Compound  Case  Method  Remark  Result
4-layer stack of BN in Ab Ca Ab Ba stacking  stacking written from the bottom layer up, anion sites capitalized  r²SCAN+rVV10  not checked against measurements  per-interface interlayer cohesive energy 21.18 meV Å⁻²; ΔV (top vacuum − bottom vacuum) 4.0 mV; perpendicular 2D polarization P_⊥ (positive from bottom to top) 0.035 pC/m
a parallel bilayer of PtS2 sliding from AbC AbC to AbC BcA stacking  sites lettered from the bottom, anions in capitals  r²SCAN+rVV10  not checked against measurements  interlayer binding energy (in AbC AbC stacking) 20.11 meV/Å²; sliding barrier (out of AbC AbC stacking) 32.67 meV per unit cell; sliding barrier per area (out of AbC AbC stacking) 3.032 meV/Å²; sliding barrier (out of AbC BcA stacking) 12.24 meV per unit cell; peak interlayer shear stress (out of AbC AbC stacking) 749 MPa